solid Ga2(C5H9O2)2(C4H9)4 (C5H9O2 has SMILES [O-]CC1CCCO1, C4H9 has SMILES [CH2-]C(C)C), molecular crystal, space group P-1, 1 formula unit per primitive cell, hypothetical packing copied from the Al analogue; r2SCAN-D4//rev-vdW-DF2 (remark: the same calculation in rev-vdW-DF2 missed its lab check on differences between like compounds; melting and decomposition are ignored; this method overstates metal-organics' vapor pressures, on average over tenfold); log10 of the vapor pressure in Pa (25 °C): -5.2; log10 of the vapor pressure in Pa (150 °C): 2.5; log10 of the vapor pressure in Pa (200 °C): 4.4; log10 of the vapor pressure in Pa (250 °C): 5.9; sublimation temperature at a vapor pressure of 1 Torr: 416 K
solid Al2(C6H14NO)2(Me)4 (C6H14NO has SMILES CC(C)N([O-])C(C)C), 1 formula unit per primitive cell of the P-1 molecular crystal; rev-vdW-DF2 (remark: this method missed its lab check on differences between like compounds; melting and decomposition are ignored; this method overstates metal-organics' vapor pressures, on average over tenfold; a very soft mode may overstate the entropy and pressure; this functional's sublimation energies depend on the pseudopotentials); log10 of the vapor pressure in Pa (25 °C): -5.1; log10 of the vapor pressure in Pa (125 °C): 0.6; log10 of the vapor pressure in Pa (175 °C): 2.4; log10 of the vapor pressure in Pa (225 °C): 3.9; sublimation temperature at a vapor pressure of 1 Torr: 439 K
solid W(C5H8N2)(CO)5 (C5H8N2 has SMILES Cn1[c-][n+](C)cc1), molecular crystal, space group Cc, 4 formula units per primitive cell, hypothetical packing copied from the Cr analogue; r2SCAN+rVV10//rev-vdW-DF2 (remark: the same calculation in rev-vdW-DF2 missed its lab check on differences between like compounds; melting and decomposition are ignored); log10 of the vapor pressure in Pa (25 °C): -3.0; log10 of the vapor pressure in Pa (50 °C): -1.4; log10 of the vapor pressure in Pa (100 °C): 1.2; log10 of the vapor pressure in Pa (150 °C): 3.1; sublimation temperature at a vapor pressure of 1 Torr: 396 K
solid Mo2Cl10, molecular crystal, space group P21/c, 4 formula units per primitive cell; r2SCAN-D4//rev-vdW-DF2 (remark: the same calculation in rev-vdW-DF2 missed its lab check on differences between like compounds; melting and decomposition are ignored; the crystal's vibrations may need more k-points; the crystal's electronic state is unsure); log10 of the vapor pressure in Pa (25 °C): 1.4; log10 of the vapor pressure in Pa (75 °C): 3.3; log10 of the vapor pressure in Pa (125 °C): 4.8; log10 of the vapor pressure in Pa (175 °C): 5.9; sublimation temperature at a vapor pressure of 1 Torr: 315 K
solid Hf2(thd)2(OiPr)6, molecular crystal, P-1 symmetry, 1 formula unit per primitive cell, ordered stand-in for a disordered structure; rev-vdW-DF2 (remark: this method missed its lab check on differences between like compounds; melting and decomposition are ignored; this method overstates metal-organics' vapor pressures, on average over tenfold; a very soft mode may overstate the entropy and pressure; this functional's sublimation energies depend on the pseudopotentials); log10 of the vapor pressure in Pa (25 °C): -12.8; log10 of the vapor pressure in Pa (200 °C): 0.0; log10 of the vapor pressure in Pa (250 °C): 2.1; log10 of the vapor pressure in Pa (300 °C): 3.8; sublimation temperature at a vapor pressure of 1 Torr: 524 K
solid Al2(hmds)2(Me)2(NH2)2, molecular crystal, SG P21/c, 2 f.u./primitive cell, hypothetical packing modeled on the Ga analog; PBE0-D4//rev-vdW-DF2 (remark: the same calculation in rev-vdW-DF2 missed its lab check on differences between like compounds; melting and decomposition are ignored; this method overstates metal-organics' vapor pressures, on average over tenfold; a very soft mode may overstate the entropy and pressure); log10 of the vapor pressure in Pa (25 °C): -3.3; log10 of the vapor pressure in Pa (125 °C): 2.5; log10 of the vapor pressure in Pa (175 °C): 4.4; log10 of the vapor pressure in Pa (225 °C): 5.9; sublimation temperature at a vapor pressure of 1 Torr: 389 K
solid C4HF10Sb (SMILES FC(F)(F)[C](F)(F)[SbH][C](F)(F)C(F)(F)F), crystalline molecular solid, P21/c, 4 formula units per primitive unit cell, crystallographic disorder removed in the model; r2SCAN+rVV10//rev-vdW-DF2 (remark: the same calculation in rev-vdW-DF2 missed its lab check on differences between like compounds; melting and decomposition are ignored); log10 of the vapor pressure in Pa (-100 °C): -5.9; log10 of the vapor pressure in Pa (-50 °C): -1.0; log10 of the vapor pressure in Pa (0 °C): 2.0; log10 of the vapor pressure in Pa (25 °C): 3.1; sublimation temperature at a vapor pressure of 1 Torr: 276 K
solid Zr2(C8H13O3)2(OiPr)6 (C8H13O3 has SMILES CC([O-])=CC(=O)OC(C)(C)C), molecular crystal, space group P-1, 2 formula units per primitive cell; rev-vdW-DF2 (remark: this method missed its lab check on differences between like compounds; melting and decomposition are ignored; this method overstates metal-organics' vapor pressures, on average over tenfold; a very soft mode may overstate the entropy and pressure; this functional's sublimation energies depend on the pseudopotentials); log10 of the vapor pressure in Pa (125 °C): -0.8; log10 of the vapor pressure in Pa (175 °C): 1.8
solid Tm(C2H12B2N)3(thf) (C2H12B2N has SMILES [BH3-][N+]([BH3-])(C)C), molecular crystal, space group P21/c, 4 formula units per primitive cell; PBE0-D4//rev-vdW-DF2 (remark: the same calculation in rev-vdW-DF2 missed its lab check on differences between like compounds; melting and decomposition are ignored; this method overstates metal-organics' vapor pressures, on average over tenfold); log10 of the vapor pressure in Pa (25 °C): -3.9; log10 of the vapor pressure in Pa (200 °C): 4.1; log10 of the vapor pressure in Pa (250 °C): 5.4; log10 of the vapor pressure in Pa (300 °C): 6.4; sublimation temperature at a vapor pressure of 1 Torr: 413 K
solid Al2Mg(acac)4(OiPr)4, molecular crystal, space group Ccce, 2 formula units per primitive cell; PBE0-D4//rev-vdW-DF2 (remark: the same calculation in rev-vdW-DF2 missed its lab check on differences between like compounds; melting and decomposition are ignored; this method overstates metal-organics' vapor pressures, on average over tenfold); log10 of the vapor pressure in Pa (25 °C): -6.5; log10 of the vapor pressure in Pa (200 °C): 3.6; log10 of the vapor pressure in Pa (250 °C): 5.3; log10 of the vapor pressure in Pa (300 °C): 6.6; sublimation temperature at a vapor pressure of 1 Torr: 435 K
solid lutetium iPr-guanidinate complex Lu(iPr-guan)3, molecular crystal, SG P-1, 2 f.u./primitive cell, hypothetical packing modeled on the Er analog; PBE0-D4//rev-vdW-DF2 (remark: the same calculation in rev-vdW-DF2 missed its lab check on differences between like compounds; melting and decomposition are ignored; this method overstates metal-organics' vapor pressures, on average over tenfold); log10 of the vapor pressure in Pa (25 °C): -1.9; log10 of the vapor pressure in Pa (150 °C): 4.0; log10 of the vapor pressure in Pa (200 °C): 5.5; log10 of the vapor pressure in Pa (250 °C): 6.7; sublimation temperature at a vapor pressure of 1 Torr: 373 K
solid Ga(iPr-guan)3, molecular crystal, space group P-1, 2 formula units per primitive cell, hypothetical packing copied from the In analogue; r2SCAN+rVV10//rev-vdW-DF2 (remark: the same calculation in rev-vdW-DF2 missed its lab check on differences between like compounds; melting and decomposition are ignored); log10 of the vapor pressure in Pa (25 °C): -9.5; log10 of the vapor pressure in Pa (175 °C): -0.5; log10 of the vapor pressure in Pa (225 °C): 1.3; log10 of the vapor pressure in Pa (275 °C): 2.7; sublimation temperature at a vapor pressure of 1 Torr: 527 K
solid C8H18Si2 (SMILES C[Si](C)(C)C#C[Si](C)(C)C), P21/c molecular crystal with 2 formula units in the primitive unit cell; r2SCAN+rVV10//rev-vdW-DF2 (remark: the same calculation in rev-vdW-DF2 missed its lab check on differences between like compounds; melting and decomposition are ignored; a very soft mode may overstate the entropy and pressure); log10 of the vapor pressure in Pa (-25 °C): 0.5
solid C9H27B3N6 (SMILES CN(C)B1N(C)B(N(C)C)N(C)B(N(C)C)N1C), P-1 molecular crystal with 2 formula units in the primitive unit cell; r2SCAN+rVV10//rev-vdW-DF2 (remark: the same calculation in rev-vdW-DF2 missed its lab check on differences between like compounds; melting and decomposition are ignored); log10 of the vapor pressure in Pa (25 °C): -3.8; log10 of the vapor pressure in Pa (75 °C): -0.8; log10 of the vapor pressure in Pa (125 °C): 1.5; log10 of the vapor pressure in Pa (175 °C): 3.2; sublimation temperature at a vapor pressure of 1 Torr: 416 K
solid Ni(C8H16N3S2)2 (C8H16N3S2 has SMILES CCN(CC)C([S-])=NC(=S)N(C)C), P21/c molecular crystal with 2 formula units in the primitive unit cell; rev-vdW-DF2 (remark: this method missed its lab check on differences between like compounds; melting and decomposition are ignored; this method overstates metal-organics' vapor pressures, on average over tenfold; a very soft mode may overstate the entropy and pressure; this functional's sublimation energies depend on the pseudopotentials); log10 of the vapor pressure in Pa (25 °C): -16.6; log10 of the vapor pressure in Pa (275 °C): 0.8; log10 of the vapor pressure in Pa (325 °C): 2.5; log10 of the vapor pressure in Pa (375 °C): 3.9; sublimation temperature at a vapor pressure of 1 Torr: 587 K
solid Cr(C11H10)(CO)3 (C11H10 has SMILES C1=CC2CC1c1ccccc12), molecular crystal, space group No. 33, 4 formula units per primitive cell; r2SCAN+rVV10//rev-vdW-DF2 (remark: the same calculation in rev-vdW-DF2 missed its lab check on differences between like compounds; melting and decomposition are ignored); log10 of the vapor pressure in Pa (25 °C): -4.1; log10 of the vapor pressure in Pa (75 °C): -1.2; log10 of the vapor pressure in Pa (125 °C): 1.0; log10 of the vapor pressure in Pa (175 °C): 2.7; sublimation temperature at a vapor pressure of 1 Torr: 430 K
solid Ti2(iPr-amd)2Cl6, P21/c molecular crystal with 2 formula units in the primitive unit cell; r2SCAN-D4//rev-vdW-DF2 (remark: the same calculation in rev-vdW-DF2 missed its lab check on differences between like compounds; melting and decomposition are ignored; this method overstates metal-organics' vapor pressures, on average over tenfold); log10 of the vapor pressure in Pa (25 °C): -0.5; log10 of the vapor pressure in Pa (75 °C): 2.1; log10 of the vapor pressure in Pa (125 °C): 4.1; log10 of the vapor pressure in Pa (175 °C): 5.6; sublimation temperature at a vapor pressure of 1 Torr: 348 K
solid Cr(C13H15)2 (C13H15 has SMILES CC(C)(C)[c-]1ccc2ccccc21), P21/c molecular crystal with 2 formula units in the primitive unit cell; PBE0-D4//rev-vdW-DF2 (remark: the same calculation in rev-vdW-DF2 missed its lab check on differences between like compounds; melting and decomposition are ignored; this method overstates metal-organics' vapor pressures, on average over tenfold); log10 of the vapor pressure in Pa (25 °C): -3.7; log10 of the vapor pressure in Pa (150 °C): 2.6; log10 of the vapor pressure in Pa (200 °C): 4.1; log10 of the vapor pressure in Pa (250 °C): 5.4; sublimation temperature at a vapor pressure of 1 Torr: 410 K